First-principles data

According to r2SCAN, Sn3Ca5H (space group I4/mcm, No. 140) has a density of states at the Fermi level of 0.64 per eV per atom. According to r2SCAN, PrCo2Ge2 (space group I4/mmm) (remark: metallic, and in good metals electrons carry most of the heat) has a B/G of 1.58, a longitudinal elastic wave velocity (vl) of 5.08 km/s, a transverse acoustic velocity of 2.98 km/s, an average sound velocity of 3.30 km/s, a Debye temperature of 383 K and a minimum lattice thermal conductivity of 0.93 W/(m K). At the r2SCAN level, InRh3La2Ge4 (space group P-4m2, No. 115) shows a second-order elastic constant C11 of 174 GPa, a second-order elastic constant C12 of 80.4 GPa, a second-order elastic constant C13 of 97.3 GPa, a second-order elastic constant C33 of 183 GPa, a second-order elastic constant C44 of 46.8 GPa and a second-order elastic constant C66 of 18.7 GPa. According to r2SCAN+rVV10, ScCdKCl6 (space group P-31c, No. 163) has a DOS effective mass md* of the conduction band of 4.8 m₀, a conduction band effective density of states Nc at room temperature of 2.6e+20 cm^-3, a gap to the next-higher conduction band of 0.00 eV, an effective mass of holes of 9.3 m₀, an effective hole mass for density of states calculations of 18 m₀ and an effective density of states in the valence band at room temperature of 2e+21 cm^-3. At the r2SCAN level, PdLi2 (space group P6/mmm, No. 191) shows a CIE L* of 83, a CIELAB a* of -4, a b* coordinate in CIELAB colour space of 0.00 and a CIE 1976 a,b chroma of 4. At the r2SCAN+rVV10 level, Rb2TiTeSe2 (space group Cmcm) shows a formation energy relative to the convex hull of 0.0 meV atom⁻¹, a cohesive energy of 3.79 eV atom⁻¹, a mass density of 4.23 g/cm3 and a formation energy E_f calculated with spin–orbit coupling (SOC) of -1.370 eV atom⁻¹. At the r2SCAN level, GaMn (space group R-3m, No. 166) shows a mean net atomic charge of Mn from Bader analysis of 0.27 e and a mean net atomic charge of Ga from Bader analysis of -0.27 e. According to r2SCAN, Ba3InB9O18 (space group P63/m) has a mh* (ab plane) of 3.0 m₀. At the r2SCAN+rVV10 level, Y6SiTe3S2 (space group C2/m) shows a mean atoms-in-molecules (AIM) basin volume for Y of 16.4 Å³, a mean atoms-in-molecules (AIM) basin volume for Si of 34.0 Å³, a mean atoms-in-molecules (AIM) basin volume for Te of 39.1 Å³ and a mean atoms-in-molecules (AIM) basin volume for S of 28.5 Å³. According to r2SCAN, NiTa4B (space group P4/mcc, No. 124) has a principal EFG component Vzz at the Ta site of 11.0 ×10²¹ V/m², an EFG asymmetry parameter η at the Ta site of 0.37, a magnitude of the Ta quadrupole coupling constant of 846 MHz, a highest-frequency Ta NQR line of 179 MHz, a principal EFG component Vzz at the Ni site of 1.36 ×10²¹ V/m² and an EFG asymmetry parameter η at the Ni site of 0.00. At the r2SCAN level, RuTh2B10 (space group Pbam, No. 55) shows a CIE L* of 66, a CIELAB a* of 4, a b* coordinate in CIELAB colour space of -2 and a CIE 1976 a,b chroma of 4. At the r2SCAN level, Al2Ba3Ge3 (space group Cmcm, No. 63) shows an average volume per atom of 29.0 Å^3/atom. At the r2SCAN+rVV10 level, IrIn3F (space group Cmmm) shows a density of states at the Fermi level of 0.29 per eV per atom. At the r2SCAN+rVV10 level, Ni2MgCa3 (space group C2/m, No. 12) (remark: elastically unstable) shows a second-order elastic constant C44 of 19.2 GPa, a second-order elastic constant C55 of 11.8 GPa, a second-order elastic constant C66 of 4.5 GPa, a second-order elastic constant C15 of -4.2 GPa, a second-order elastic constant C25 of -6.4 GPa and a second-order elastic constant C35 of -5.8 GPa. At the r2SCAN level, Hf2Pd3In (space group Cmmm) shows a width of the energy range where the principal components of Re ε differ in sign of 0.00 eV and an interband ε2 averaged over 800–2500 nm of 38. According to r2SCAN, Ba3IrO6 (space group P4/mnc) has an energy separation to the next valence band of the same spin of 0.00 eV.